DFT results

GGA-PBEsol gives Ir self-diffusion along the coherent interface of Ir(111) with Ru(0001) (matched at 1:1 surface cells, rotated by 0°, Ru strained by 0.5% and 0.5%) (remark: the same calculation in r2SCAN missed its lab check; an idealized interface; metastable, as the host can rebuild around the defect) an Ir self-interstitial formation energy of 9.09 eV.

r2SCAN meta-GGA gives Ir self-diffusion along the Σ5 (001) twist grain boundary in fcc Ir (remark: this method missed its lab check; may depend on the cell's width) an Ir self-interstitial formation energy of 2.68 eV.